tetragonal Ru₄FeAl₅ in P4/mmm, #123 was studied in DFT-PBEsol, where its lattice constant a equals 2.959 Å, its lattice constant c equals 14.72 Å, its density equals 7.663 g/cm³, its mean distance to the nearest neighbour equals 2.551 Å and its shortest distance between two atoms equals 2.515 Å. monoclinic cadmium metatantalate in C2/m, #12 was studied in DFT-PBEsol, where its formation energy equals -2.53 eV per atom. tetragonal VCr₇ in I4/mmm, #139 was studied in DFT-PBEsol, where its volume equals 11.3 Å³ per atom. Sr2Mg2GaSn in P21/m was studied in HISS, where its density of states within about 0.4 eV of the Fermi level equals 0.354 states/eV per atom. A (112̄0) slab of trigonal HfTiAsP in P3̄m1, #164 (5.4 Å slab) was studied in hybrid DFT (HSE06) (remark: doubtful: it includes the strain energy of another functional's geometry), where its surface energy equals 1.75 J/m². monoclinic Zr₂TiN₂ in C2/m, #12 was studied in DFT (r2SCAN), where its lattice constant a equals 10.16 Å, its lattice constant b equals 4.682 Å, its lattice constant c equals 6.214 Å, its density equals 6.358 g/cm³, its mean distance to the nearest neighbour equals 2.117 Å and its β of the conventional cell equals 114.2 °. Within r2SCAN+D3(BJ)-ATM, the (110) surface of Mg3Sc4Rh in P4/mmm (6.9 Å film) (remark: doubtful: the cells may be in different spin or electronic states, so their differences needn't come from the stated change) is found to have a net magnetic moment of 0.04 μB per atom. Aluminum-site mercury (Hg_Al) in hexagonal Nb₄AlC₂P in P6̄m2, #187 (substituted fraction x = 1/4) was studied in DFT-PBEsol, where its density of states within about 0.4 eV of the Fermi level equals 0.383 states/eV per atom. Hafnium-site tantalum (Ta_Hf) in cubic HfFe₄Pt in F4̄3m, #216 (substituted fraction x = 1/4) was studied in hybrid DFT (HSE06), where its density of states within about 0.4 eV of the Fermi level equals 0.516 states/eV per atom, its spin polarisation near the Fermi level equals -30.31 %, its net spin moment of the cell equals 41.74 μB and its largest spin moment on one atom equals 2.889 μB. An isolated sheet of triclinic TaMo₄Se₁₀ in P1, #1 (2-layer-thick film) was studied in rVV10, where its calculated band gap equals 0.00 eV. Within DFT-PBEsol, tetragonal BaIn₄Ga₃ in P4/mmm, #123 is found to have a density of states within about 0.4 eV of the Fermi level of 0.335 states/eV per atom. Sr substituting for Rb (site 3 of 3) in Rb3KZn2Ge2 in Pm (1 in 12) was studied in r2SCAN+rVV10 (remark: doubtful), where its net spin moment of the cell equals 0.254 μB and its largest spin moment on one atom equals 0.015 μB. Germanium-site copper (Cu_Ge) (site 1 of 2) in trigonal Pt₂Ge in P31m, #157 (substituted fraction x = 1/9) was studied in DFT (r2SCAN), where its lattice constant a equals 6.757 Å, its lattice constant c equals 3.511 Å, its mean distance from the doped site to its 9 nearest neighbours equals 2.617 Å and its change in volume per atom equals -0.486 %. Within PET-MAD-S 1.6+D3(BJ) (machine-learned potential), Se substituting for As in FrK2As in Fm-3m (1 in 8) is found to have a substitution energy of -1.49 eV. Within DD-r2SCANH, I substituting for Br in Ba3InSe4Br in Fmmm (1 in 4) is found to have a calculated widest gap near the Fermi level of 3.782 eV and a calculated gap between filled and empty levels of 3.782 eV. The (11-20) surface of MgSnF6 in R-3 (10.6 Å film) was studied in DFT (r2SCAN), where its electron affinity equals 4.19 eV.